1. wurtzite gallium nitride (space group P63mc), Pd incorporated on the Ga sublattice (PdGa), charge +1, spin 1, about C3v symmetry, nucleus: Ga with 4 N at 1.93 to 2.00 Å, 3.23 Å from the atom with the most spin, mean of 3 alike: PBEsol on HSE06 geometries e²qQ/h for ⁶⁹Ga 15.6 MHz, N↑ − N↓ in the atom's Voronoi cell 0.005 electrons